First-principles data

Formula, Space group, Case, Method, Ionization potential [eV]
MgAc2O4, I4/mmm, "(100) surface, 9.8 Å film", PBEsol, 3.7